monoclinic Nb2Pt3 (space group C2/m), Ag_Pt center (next to 8 Nb and 4 Pt), 1 out of 21 by HSE → substitution energy E_sub 2.1 eV
Li2BaCd2Ge2 (space group R-3m) by r2SCAN-L → density of states within about 0.2 eV of the Fermi energy 0.233 states/eV per atom
monoclinic Ba2Bi2S5 (space group C2/m), neutral H_i center, 36-atom supercell, elemental reference states by optB88-vdW (remark: doubtful: it includes the strain energy of another functional's geometry) → ΔEf 1.2 eV
orthorhombic HfW2MoSi7As (space group Cmmm), two solute atoms far from each other by r2SCAN-L (remark: doubtful: it includes the strain energy of another functional's geometry) → defect pairing energy (negative when pairing is favourable) 0.093 eV
rhombohedral Pd3AuSn6(11-20) surface (space group R-3m), film thickness 4.4 Å by r²SCAN → calculated band gap 0.0 eV
tetragonal Ba2Mg4Sn3Sb (space group P-4m2), neutral V_Sb center, calculated in a cell of 40 atoms by r²SCAN → average outward relaxation of the first-neighbor shell around the defect -0.089 Å, maximum host-atom displacement 0.089 Å
tetragonal ScFeAl5 (space group P4/mmm), Os_Fe center, 1 out of 4 by r²SCAN → lattice parameter a 4.150 Å, c 6.640 Å, doped-site bond distance d_avg, averaged over the 8 nearest neighbours 2.499 Å, ΔV_atom/V_atom 1.714 %
MgNi2P2 (space group I4/mmm), Co substituting for Ni, 1 in 10 by PBEsol+DMFT → maximum dynamically screened moment of a d shell in the paramagnetic state 0.208 Bohr magnetons, max. instantaneous d moment 1.345 Bohr magnetons
triclinic Y3GaSe4S2 (space group P1) by HSE → mean atomic volume 25 A^3/atom
monoclinic KNaZnO2(001) surface (space group C2/c), film thickness 4.4 Å by HSE12 → ionization energy 4.8 eV
Ta5Sb (space group P2/m) by HISS → calculated band gap 0.0 eV
monoclinic Sn8Bi2AsP3 (space group Pm) by GGA-PBEsol → mean atomic volume 25 A^3/atom
tetragonal HfZrSi2(110) surface (space group P4/mmm), film thickness 13.3 Å by GGA-PBEsol (remark: doubtful) → density of states within about 0.2 eV of the Fermi energy 0.308 states/eV per atom
orthorhombic TaNi2Te2 (space group Pnma), freestanding sheet, 2-layer by r2SCAN+D3(BJ) → cleavage energy Ecl 0.5 J/m2
Cs2TaOCl5 (space group I4mm), neutral Cs vacancy, 36-atom cell, from the pure elements by GGA-PBEsol → ΔEf 5.4 eV
orthorhombic IrNi5(010) surface (space group Amm2), film thickness 6.4 Å by HSE → density of states within about 0.2 eV of the Fermi energy 0.201 states/eV per atom, spin polarization near the Fermi level 10.47 %, largest local spin magnetic moment μ_spin 1.204 Bohr magnetons